First-principles data

NaHoS₂(101̄4) covered by ZnSe(100) | r2SCAN+rVV10 | interface separation energy 0.807 J/m^2 | shortest distance across the interface 2.37 Å | interface dipole potential step ΔV 0.950 eV
P63/mmc Os(10-10) on Fd-3m Si(100) | r2SCAN+rVV10 (remark: this method failed a lab check: work of separation) | interface separation energy 4.46 J/m^2
Cmc21 Al4CO4(010) on Imma Zn2SnO4(010) [spinel (110)] | r2SCAN+rVV10 | interface separation energy 1.89 J/m^2 | shortest distance across the interface 1.78 Å | interface dipole potential step ΔV 1.57 eV
Ge₂ON₂(110) covered by MgF₂(100) | r2SCAN+rVV10 | interface separation energy 0.816 J/m^2 | shortest distance across the interface 1.80 Å | interface dipole potential step ΔV -0.667 eV
BiOF(001) covered by CdO(100) | r2SCAN+rVV10 | interface separation energy 0.646 J/m^2 | shortest distance across the interface 2.43 Å | interface dipole potential step ΔV -0.216 eV
ThOTe(001) covered by Ni₃P(110) | r2SCAN+rVV10 (remark: this method failed a lab check: work of separation) | interface separation energy 0.829 J/m^2
I-42d ZnSnP2(101) on I41/amd ScPO4(100) | r2SCAN+rVV10 | interface separation energy 0.474 J/m^2 | shortest distance across the interface 2.08 Å | interface dipole potential step ΔV 0.106 eV
NaBiO₃(0001) covered by Pt₃Ge(101) | r2SCAN+rVV10 (remark: this method failed a lab check: work of separation) | interface separation energy 1.65 J/m^2